Computed values

r2SCAN+rVV10 gives non-polar orthorhombic (Pbcn) HfO2 with La on 6.25% of the cation sites and H on 3.12% of the anion sites (stress-free, one quasi-random Hf30La2O62H2 cell) (remark: not checked against measurements) a shortest edge of the pseudocubic cell of 4.957 Å, a middle edge of the pseudocubic cell of 5.214 Å and a longest edge of the pseudocubic cell of 5.696 Å.
r2SCAN+rVV10 predicts that monoclinic HfO2, space group P21/c, with Y on 12.5% and W on 6.25% of cation sites (fully relaxed, single Hf26Y4W2O64 SQS) (remark: not checked against measurements) has a shortest edge of the pseudocubic cell of 5.120 Å, a middle edge of the pseudocubic cell of 5.209 Å and a longest edge of the pseudocubic cell of 5.272 Å.
r²SCAN gives silicon and cerium co-doped o-HfO2 (Pbcn), dopant contents 6.25% Si and 6.25% Ce of cation sites (fully relaxed, single Hf28Si2Ce2O64 SQS) (remark: not checked against measurements) a shortest edge of the pseudocubic cell of 4.928 Å, a middle edge of the pseudocubic cell of 5.169 Å and a longest edge of the pseudocubic cell of 5.672 Å.
GGA-PBEsol gives t-phase Hf0.5Zr0.5O2 (P42/nmc) anion-doped with S on 1.56% of the anion sublattice (fully relaxed, single Hf16Zr16O63S SQS) (remark: not checked against measurements; the tetragonal cell is distorted, and is tetragonal only on average; the atoms moved further after the cell was relaxed, which leaves some stress) a shortest edge of the pseudocubic cell of 5.086 Å, a middle edge of the pseudocubic cell of 5.090 Å and a longest edge of the pseudocubic cell of 5.224 Å.
GGA-PBEsol predicts that antipolar orthorhombic (Pbca) HfO2 co-doped with 6.25 cat.% La and 6.25 cat.% Nb (in-plane lattice fixed to the polar phase's (001) plane at 0% biaxial strain, most stable orientation of this phase, one Hf28La2Nb2O64 special quasirandom structure) (remark: not checked against measurements) has a shortest edge of the pseudocubic cell of 5.031 Å, a middle edge of the pseudocubic cell of 5.056 Å and a longest edge of the pseudocubic cell of 5.252 Å.
GGA-PBEsol predicts that tetragonal P42/nmc ZrO2 co-doped with Sc on 3.12% of cation sites and H on 1.56% of anion sites (fully relaxed, single Zr31ScO63H SQS) (remark: not checked against measurements) has a shortest edge of the pseudocubic cell of 5.066 Å, a middle edge of the pseudocubic cell of 5.066 Å and a longest edge of the pseudocubic cell of 5.170 Å.
r2SCAN+rVV10 predicts that tetragonal P42/nmc ZrO2 with Ba and Ta substituting 6.25% and 12.5% of the cations, respectively (fully relaxed, single Zr26Ta4Ba2O64 SQS) (remark: not checked against measurements; the tetragonal cell is distorted, and is tetragonal only on average) has a shortest edge of the pseudocubic cell of 5.151 Å, a middle edge of the pseudocubic cell of 5.184 Å and a longest edge of the pseudocubic cell of 5.191 Å.
r²SCAN predicts that tetragonal P42/nmc HfO2 with Y and Mo substituting 12.5% and 6.25% of the cations, respectively (fully relaxed, single Hf26Y4Mo2O64 SQS) (remark: not checked against measurements; the tetragonal cell is distorted, and is tetragonal only on average) has a shortest edge of the pseudocubic cell of 5.093 Å, a middle edge of the pseudocubic cell of 5.118 Å and a longest edge of the pseudocubic cell of 5.213 Å.
r2SCAN+rVV10 predicts that co-substituted antipolar Pbca-ZrO2 with Y at a cation fraction of 3.12% and Cl at an anion fraction of 1.56% (fully relaxed, single Zr31YO63Cl SQS) (remark: not checked against measurements) has a shortest edge of the pseudocubic cell of 5.060 Å, a middle edge of the pseudocubic cell of 5.106 Å and a longest edge of the pseudocubic cell of 5.281 Å.
r2SCAN+rVV10 predicts that monoclinic (P21/c) HfO2 with Sr on 3.12% of the cation sites and W on 3.12% of the cation sites (stress-free, one quasi-random Hf30SrWO64 cell) (remark: not checked against measurements) has a shortest edge of the pseudocubic cell of 5.103 Å, a middle edge of the pseudocubic cell of 5.197 Å and a longest edge of the pseudocubic cell of 5.255 Å.
r2SCAN+rVV10 gives tetragonal P42/nmc HfO2 with Ba and Nb substituting 6.25% and 12.5% of the cations, respectively (fully relaxed, single Hf26Nb4Ba2O64 SQS) (remark: not checked against measurements; the tetragonal cell is distorted, and is tetragonal only on average) a shortest edge of the pseudocubic cell of 5.094 Å, a middle edge of the pseudocubic cell of 5.122 Å and a longest edge of the pseudocubic cell of 5.323 Å.
r²SCAN gives N-doped Pca2₁ Hf0.5Zr0.5O2 with N substituting on 3.12% of the anion sublattice and compensating O vacancies on 1.56% of O sites (in-plane lattice fixed to the polar phase's (111) plane at -2% biaxial strain, most stable orientation of this phase, one Hf16Zr16O61N2 special quasirandom structure) (remark: not checked against measurements) a shortest edge of the pseudocubic cell of 5.031 Å, a middle edge of the pseudocubic cell of 5.058 Å and a longest edge of the pseudocubic cell of 5.222 Å.
DFT-LDA gives N-doped Pca2₁ HfO2 with N substituting on 3.12% of the anion sublattice and compensating O vacancies on 1.56% of O sites (Hf32O61N2 cell, energetically most favorable orientation of this phase when held to the polar phase's (001) plane at -2% equibiaxial strain) (remark: not checked against measurements) a shortest edge of the pseudocubic cell of 4.880 Å, a middle edge of the pseudocubic cell of 5.075 Å and a longest edge of the pseudocubic cell of 5.202 Å.
r2SCAN+rVV10 gives polar orthorhombic (Pca21) ZrO2 with Y on 6.25% of the cation sites and Nb on 6.25% of the cation sites (clamped to the polar phase's (001) plane at +2% biaxial strain, in its own lowest orientation, one quasi-random Zr28Y2Nb2O64 cell) (remark: not checked against measurements) a shortest edge of the pseudocubic cell of 5.011 Å, a middle edge of the pseudocubic cell of 5.170 Å and a longest edge of the pseudocubic cell of 5.381 Å.
r2SCAN+rVV10 predicts that antipolar orthorhombic (Pbca) HfO2 co-doped with 6.25 cat.% Sr and 6.25 cat.% Mo (fully relaxed, single Hf28Sr2Mo2O64 SQS) (remark: not checked against measurements) has a shortest edge of the pseudocubic cell of 5.022 Å, a middle edge of the pseudocubic cell of 5.079 Å and a longest edge of the pseudocubic cell of 5.230 Å.
GGA-PBEsol predicts that t-phase Hf0.25Zr0.75O2 (space group P42/nmc) with 3.12 cation% Si (fully relaxed, single Zr24Hf7SiO64 SQS) (remark: not checked against measurements) has a shortest edge of the pseudocubic cell of 5.056 Å, a middle edge of the pseudocubic cell of 5.057 Å and a longest edge of the pseudocubic cell of 5.167 Å.